Calculated properties

compound & space group & system & method & result \\
\hline
Mg1 Na2 S1 Se3 Sn1 & Cm & - & HSE & ΔHf -1.00 eV/atom \\
LiO2I & Cmcm & - & r2SCAN+D3(BJ) & mh* (harmonic average over directions) 3.215 m0 \\
alpha-alane (aluminium hydride) & - & at 10 GPa & vdW-DF-C09 & mh* (harmonic average over directions) 0.743 m0 \\
Co4 Cu5 & I4/mmm & - & MACE-MPA-0 (machine-learned potential) & single-crystal elastic constant C44 101.2 GPa; Hill-averaged Poisson ratio 0.310; polycrystalline longitudinal elastic wave velocity vl 5.222 km s⁻¹; S-wave velocity of the polycrystalline material 2.743 km s⁻¹; Debye temperature derived from elastic moduli 404.6 K \\